| crystal | symmetry | case | theory | remark | defect formation enthalpy ΔH_f [eV] |
|---|---|---|---|---|---|
| Sn3Se4 | R-3m | neutral O interstitial, 28-atom cell, Se-rich | r²SCAN | doubtful: it includes the strain energy of another functional's geometry | -0.31 |